First-principles data

compound; space group; system; expt.; theory; remark; result
aluminium sulphide; C2/m; (001)-plane biaxial strain: -3%; -; rVV10; without LO-TO splitting; top optical phonon 546 cm-1
SrScPt2Zn; I-4m2; -; -; HSE06 hybrid DFT; -; calculated band gap 0.00 eV
HfZr4Ga; P4/mmm; -; -; DFT (PBEsol); without LO-TO splitting; top optical phonon 200 cm-1
stannite Cu2HgGeTe4; I-42m; -; -; PET-OMAD-S (machine-learned potential); without LO-TO splitting; top optical phonon 216 cm-1
La2AlInO6; P21/c; -; -; r2SCAN meta-GGA; -; hole mass (harmonic mean over directions) 1.436 m_e
NaCu3O2; P2; -; -; MACE-MPA-0 (machine-learned potential); -; bulk modulus 62 GPa
BCl; P42/nmc; -; a = 8.09, c = 5.45 Å (single crystal, single-crystal X-ray diffraction), density = 1.724 g/cm³ (single crystal, X-ray density, single-crystal X-ray diffraction); HSE06+D3; -; "lattice constant a 8.287 Å; lattice constant c 5.570 Å; density 1.607 g/cm³; mean distance to the nearest neighbour 1.698 Å; shortest distance from B to its first shell of neighbours 1.682 Å; longest distance from B to its first shell of neighbours 1.714 Å"
SrAu2Sn2; I4/mmm; -; -; MACE-MPA-0 (machine-learned potential); -; bulk modulus 55 GPa